DFT results

## isolated neutral Sr–Ba atom pair, lowest electronic state found, head-on collision, by centre-of-mass energy
scalar-relativistic ωB97M-V results
remark: not checked against measurements
distance of closest approach (at 1 eV): 3.387 Å
distance of closest approach (at 3 eV): 2.498 Å
distance of closest approach (at 10 eV): 2.028 Å
distance of closest approach (at 30 eV): 1.664 Å
distance of closest approach (at 100 eV): 1.292 Å
distance of closest approach (at 300 eV): 0.978 Å

## an isolated pair of neutral N and Se atoms, lowest electronic state found, head-on collision, by centre-of-mass energy
scalar-relativistic CCSD(T) results
remark: not checked against measurements; less sure, as one determinant describes the pair poorly
distance of closest approach (at 300 eV): 0.592 Å